Within GGA-PBE, AlIn$_2$N$_4$Sc (space group P2/m, monoclinic) (ε$_{biax}$ = -1% in the (001) plane) is found to have a static dielectric constant κ of 46.7. Fe13Pt3 (space group P4/mmm) (on the lattice of Fe13Co3) was studied in GGA-PBEsol, where its mean nearest-neighbor separation equals 2.392 Å and its ⟨d$_{NN}$⟩ (Pt site, 8-fold coordination) equals 2.446 Å. half-Heusler IrMnSb (space group F$\bar{4}$3m, cubic) (-2.4% axial strain in the [001] direction) was studied in MACE-MPA-0 (machine-learned potential), where its cell volume per atom equals 18.9 Å³ per atom. ordered Si$_{0.5}$Ge$_{0.5}$ (space group P3m1, trigonal) was studied in GFN1-xTB (tight binding), where its cell volume per atom equals 23.1 Å³ per atom. NiAs-type ScTe (space group P63/mmc) was studied in SCAN, where its density of states within about 0.2 eV of the Fermi energy equals 0.681 states/eV per atom and its average Fermi velocity equals 3.811 10⁵ m/s. As$_4$Ca$_3$In$_2$ (space group Pnnm, orthorhombic) (ε$_{biax}$ = +3% in the (010) plane) was studied in GGA-PBEsol, where its cell volume per atom equals 26.2 Å³ per atom. H$_4$SnZr (space group R$\bar{3}$m, rhombohedral) was studied in MACE-MPA-0 (machine-learned potential), where its cell volume per atom equals 9.7 Å³ per atom. Within HSE, rhombohedral germanium(II) telluride (-2.4% (10$\bar{1}$0) biaxial strain, out-of-plane dimension fixed) (remark: doubtful: the step to a band edge, which was taken from another method's bands, may not hold here) is found to have a calculated direct band gap of 0.390 eV. Within GGA-PBEsol, Y3In2Al3N8 (space group Cm) (-2.4% biaxial strain in the (001) plane, other dimensions held) (remark: doubtful) is found to have a directional harmonic mean hole mass ⟨1/m$_h$*⟩⁻¹ of 0.677 m_e. Within MACE-MPA-0 (machine-learned potential), PbHgTe2 (space group P4/mmm) (remark: without LO-TO splitting) is found to have an ω$_{max}$(Γ) of 77 cm-1. Within GGA-PBE, ordered Sc$_{0.5}$In$_{0.5}$N (space group P$\bar{3}$m1, trigonal) (-1.2% axial strain in the [0001] direction) is found to have a lattice parameter a of 3.276 Å, a lattice constant c of 15.74 Å, a theoretical density of 6.396 g/cm3, a mean nearest-neighbor separation of 2.292 Å, a minimum first-shell distance around N of 2.255 Å and a longest N–neighbour distance in the first coordination sphere of 2.333 Å. Within PET-OMat-S (machine-learned potential), Ba$_2$Br$_3$Fe$_4$P$_3$ (space group Amm2, orthorhombic) (-1.5% axial strain in the [100] direction) is found to have an E(ε) − E(0) of 0.961 meV/atom and a uniaxial stress (tension positive) of -0.880 GPa.